Calculated properties

* iPrOH adsorbed on dried amorphous SiO2, with strained, exposed Si and 1.4 free OH per nm², coverage 0.69 per nm², reacted: split into C3H7O (on Si) and H (on O), 1 O-H bond opened: RPBE-D3//r2SCAN+rVV10 (remark: the same calculation in r2SCAN+rVV10 missed its lab check; one small patch, and a learned potential made the glass; the surface is metastable, as it has a lower form; other products may be lower) reactive adsorption energy from the gas (negative if exothermic) -2.21 eV
* SiMe3Cl adsorbed on bare α-Al2O3(0001), coverage 0.73 per nm², reacted: split into SiC3H9 (on O) and Cl (on Al), 1 Si-Cl bond opened: HSE06-D3//r2SCAN+rVV10 (remark: not checked against measurements; other products may be lower) reactive adsorption energy from the gas (negative if exothermic) -2.34 eV
* H₂O₂ adsorbed on F-terminated Si(100)-(2×1) with one F per dimer atom, coverage 0.85 per nm², reacted: split into 2 × OH (on Si), 1 O-O bond opened: ωB97M-V//r2SCAN+rVV10 (remark: not checked against measurements; other products may be lower) reactive adsorption energy from the gas (negative if exothermic) -6.11 eV
* HF adsorbed on chlorinated monoclinic HfO2(-111), with 2.3 terminal Cl and 6.9 bridging Cl per nm², coverage 0.76 per nm², reacted: split into F (on Hf) and H (on Cl), 1 F-H bond opened: RPBE-D3//r2SCAN+rVV10 (remark: not checked against measurements; other products may be lower) reactive adsorption energy from the gas (negative if exothermic) -0.63 eV